With GGA-PBE, we obtain for Li2FeS2 in #10 a mean atomic volume of 16 Å³ per atom.
With r2SCAN+rVV10, we obtain for BaBiO2Br in #141 a mean atomic volume of 23 Å³ per atom.